Calculated properties

- bare (-111) surface of monoclinic ZrO2, surface Zr atom (bonded to 6 O, and to Se of the adsorbate; 0.8 Å below the adsorbate-free surface's top heavy atom; one of 2 alike) beside reacted H2Se (split into HSe (on Zr) and H (on O)), surface coverage 0.75 nm⁻²: PBEsol ΔSCF on r2SCAN+rVV10 geometries (remark: its lab check passed, but had no case like this; its calibration, in a metal, may not carry over; other products may be lower; less sure for a transition metal in a compound) EB(Zr 3d5/2) (adsorbate-free surface E_vac = 0, calibrated to one experimental line) 186.20 eV